Computed values

When Pt$_{\mathrm{Ni}}$ (12-fold site) in Ni$_9$CeSi$_2$ (space group I4$_1$/amd) (1 in 18) is calculated with r²SCAN+rVV10 (remark: doubtful: it includes the strain energy of another functional's geometry), the ΔE$_{sub}$ is -0.6 eV. We ran r²SCAN+D3(BJ) on Sb substituting for S in demicheleite-(Cl) (BiSCl) (space group Pnma) (12.5% Sb) and found that its cell parameter a is 7.539 Å, its cell length b is 4.009 Å, its unit cell dimension c is 10.68 Å, its average nearest-neighbor distance at the 3-coordinate dopant site is 3.008 Å and its per-atom volume change ΔV/V$_0$ is 4.433 %. We ran Stillinger-Weber (force field) on ordered Cd$_{0.6}$Hg$_{0.4}$S (space group Imm2) and found that its modulus of rigidity (Hill average) is 33.81 GPa, its Young's modulus (Voigt–Reuss–Hill average) is 86.23 GPa, its highest phonon frequency at q = 0 for the cell used in the calculation is 374.9 1/cm, its Poisson's ratio ν$_H$ in the Hill approximation is 0.275, its isotropic aggregate V$_P$ is 4.269 km s⁻¹ and its shear sound speed (polycrystalline) is 2.378 km s⁻¹. When Ga$_{\mathrm{Si}}$ in Zn$_2$SiO$_5$ (space group Imm2) (1 in 4) is calculated with DFT (PBEsol), the ΔE$_{sub}$ is 4.9 eV. We ran DFT (r2SCAN) on W substituting for Ir (site 1 of 2) in TaIr (space group Pmma) (8.33% W) and found that its cell parameter a is 13.74 Å, its cell length b is 2.917 Å, its unit cell dimension c is 4.793 Å, its average nearest-neighbor distance at the 12-coordinate dopant site is 2.870 Å and its per-atom volume change ΔV/V$_0$ is 0.970 %. We ran HSE12s on the (10-11) surface of Ni6Zn8Ga (space group R-3) (11.1 Å film) and found that its density of electronic states g(E) within roughly 0.2 eV on either side of the Fermi level is 0.365 states/eV per atom. We ran DFT (r2SCAN) on Cu$_2$BeCl$_4$ (space group I$\bar{4}$2m) and found that its electron effective mass is 0.38 m_e. We ran hybrid DFT (HSE06) on Al substituting for Ge in GaGe2Bi (space group I-42d) (1 in 16) and found that its ΔE$_{sub}$ is 0.3 eV. We ran DFT (r2SCAN) on neutral v$_{\mathrm{O}}$ in Zr$_4$C$_3$O (space group Cmmm) (32-atom cell, from the pure elements) and found that its formation enthalpy is 5.6 eV. When the (10$\bar{1}$0) ZnCd$_5$Te$_6$ surface (space group P31m) (20.4 Å film) is calculated with MACE-MPA-0 (machine-learned potential), the surface energy γ is 0.1 J/m^2. When the (10$\bar{1}$0) TiSc$_2$B$_6$ surface (space group P6/mmm) (18.5 Å film) is calculated with TM (remark: doubtful: it includes the strain energy of another functional's geometry), the surface energy γ is 3.3 J/m^2. We ran DFT (r2SCAN) on the (110) AgPtLa$_2$Mg$_4$ surface (space group Amm2) (3.9 Å film) and found that its surface energy γ is 0.9 J/m^2. When the (001) Ag$_4$Au$_3$ surface (space group C2/m) (12.5 Å film) is calculated with DFT (r2SCAN), the average nearest-neighbour interatomic distance is 2.792 Å, the slab thickness d between the centres of the outermost atoms is 11.01 Å and the shortest interatomic distance d$_{min}$ is 2.724 Å. When the (010) surface of La2RhSn4 (space group Amm2) (4.6 Å film) is calculated with DFT (PBEsol), the average nearest-neighbour interatomic distance is 2.835 Å, the slab thickness d between the centres of the outermost atoms is 3.181 Å and the shortest interatomic distance d$_{min}$ is 2.646 Å. When the (10$\bar{1}$0) PtRu$_4$ surface (space group P6$_3$/mmc) (9.4 Å film) is calculated with rMS-RPBEl, the electron work function is 4.8 eV. We ran DFT (PBEsol) on neutral v$_{\mathrm{Sb}}$ (site 4 of 4) in Al$_5$In$_2$Sb$_7$ (space group I$\bar{4}$m2) (28-atom cell) and found that its average outward displacement of the defect's nearest neighbors is -0.227 Å and its displacement d$_{max}$ of the most displaced host atom is 1.229 Å. When CsRb2Au3Sb2 (space group R-3m) is calculated with hybrid DFT (HSE06), the enthalpy of formation is -0.5 eV atom⁻¹. We ran DFT (PBEsol) on a (110) film of Sc2CoGa (about 9 Å thick) (remark: not the ground state) and found that its magnetic moment is 0.0 μ_B/atom. We ran r²SCAN+SOC on a neutral Zn vacancy (13-fold site) in HfPdZn4 (space group P4/mmm) (24-atom cell, from the pure elements) and found that its formation enthalpy is 1.4 eV. We ran hybrid DFT (HSE06) on Al$_2$Ga$_2$Mg (space group I4/mmm) (remark: doubtful) and found that its density of electronic states g(E) within roughly 0.4 eV on either side of the Fermi level is 0.235 states/eV per atom. When a neutral N interstitial in Mg6Pt5Au (space group P2/m) (24-atom cell, from the pure elements) is calculated with hybrid DFT (HSE06) (remark: doubtful: it includes the strain energy of another functional's geometry), the formation enthalpy is 1.9 eV. We ran DFT-LDA on Ga$_{\mathrm{Al}}$ (next to 3 Al, 3 Co, 3 Cu and 2 Ir) in Al$_5$Cu$_2$Co$_2$Ir (space group C2/m) (1 in 15) (remark: doubtful: it includes the strain energy of another functional's geometry) and found that its ΔE$_{sub}$ is 0.5 eV. We ran PET-OMAD-S (machine-learned potential) on ordered Sr$_{0.25}$Ca$_{0.75}$Ag$_2$ (space group C2) and found that its B$_0$ is 53 GPa. When La$_2$Si$_2$O$_7$ (lanthanum disilicate) (space group C2/m) is calculated with r²SCANh, the calculated bandgap energy is 6.0 eV.